Calculated properties

Crystal, Symmetry, Theory, Result
tetragonal Fe₆CoSi, No. 123, r2SCAN meta-GGA, imaginary part of the dielectric constant due to interband transitions at 0.5 eV 53; imaginary part of the dielectric constant due to interband transitions at 0.75 eV 36; imaginary part of the dielectric constant due to interband transitions at 1 eV 43; imaginary part of the dielectric constant due to interband transitions at 1.25 eV 40; imaginary part of the dielectric constant due to interband transitions at 1.5 eV 24; imaginary part of the dielectric constant due to interband transitions at 2 eV 21
La2MoO6, C2/c, r2SCAN meta-GGA, 5d orbital population per La atom (occupied states) 1.1; VBM-referenced center of mass of the occupied La 5d partial DOS -2.41 eV; 4f orbital population per La atom (occupied states) 0.2; VBM-referenced center of mass of the occupied La 4f partial DOS -1.35 eV; 4d orbital population per Mo atom (occupied states) 3.3; VBM-referenced center of mass of the occupied Mo 4d partial DOS -4.61 eV